DFT results

Sn4Se3S5 (Cm), two-dimensional crystal, 1 layer by PBE+D3(BJ) → avg. NN distance rNN 2.618 Å, out-of-plane distance between the outermost atoms 3.275 Å, cell parameter a 7.443 Å, b-axis length 12.88 Å
theta-CuAl2(1 0 1) surface (I4/mcm), 7.5 Å film by DFT-PBEsol → avg. NN distance rNN 2.496 Å, slab thickness between the outermost nuclei 6.208 Å, minimum distance between any two atoms 2.437 Å
bcc Fe(1 1 1) surface (Im-3m), 8.2 Å film by DFT-PBE → avg. NN distance rNN 2.397 Å, slab thickness between the outermost nuclei 7.199 Å, minimum distance between any two atoms 2.366 Å
NbTaC2(1 1 0) surface (P4/mmm), 6.7 Å film by DFT-PBEsol → avg. NN distance rNN 2.149 Å, slab thickness between the outermost nuclei 4.617 Å, minimum distance between any two atoms 2.070 Å